Calculations on Hf3O [R32] with MACE-MPA-0 (machine-learned potential) yield a formation energy of -1.4 eV per atom. With WC, we obtain for PdTa [P4/nmm] (remark: doubtful: it includes the strain energy of another functional's geometry) a formation energy of -0.4 eV per atom. Calculations on NiPt6Ru [P4/mmm] with r2SCAN (remark: doubtful) yield a formation energy of 0.0 eV per atom. Calculations on SrInAs [P-6m2] with revTPSS yield a formation energy of -0.6 eV per atom. Calculations on Ge2Si [I4/mcm] with SG4 yield a formation energy of 0.2 eV per atom. With PBEsol, we obtain for Sn6SSe4Te [P3m1] a formation energy of -0.4 eV per atom. Calculations on Sr10N4SeS3 [P1] with PET-OMAD-S (machine-learned potential) yield a formation energy of -1.3 eV per atom. With MACE-MPA-0 (machine-learned potential), we obtain for NiFeP [P-62m] a formation energy of -0.5 eV per atom.